Calculated properties

Task: estimate the r2SCAN result for LuNaPo2 (R-3m, rhombohedral) (+1.6% uniaxial strain along [11-20]).
Answer: unit cell dimension c 22.98 Å, ρ_calc 7.672 g/cc, average nearest-neighbor distance ⟨d_NN⟩ 3.166 Å, shortest Lu nearest-neighbour distance 3.121 Å, distance from lutetium to the furthest atom in its first coordination sphere 3.139 Å and strain averaged over the two transverse directions -0.400 %

Q: What does HSE06 give for cubic ReO3 (Pm-3m) (+1.5% uniaxial strain along [111], other dimensions held)?
A: The mean density of states in a window of roughly ±0.2 eV centred on E_F is 0.176 states/eV per atom and the average electron speed at the Fermi level is 10.70 10⁵ m/s.

Q: What does r2SCAN give for AlScMnS2Se2 (P1, triclinic)?
A: The highest zone-center phonon frequency of the computed cell is 420.4 cm^-1 and the largest local magnetic moment (spin contribution) is 4.364 μ_B.

Task: estimate the HSE06 result for Zr8AlIn intermetallic (P4/m, tetragonal).
Answer: bulk modulus B 95 GPa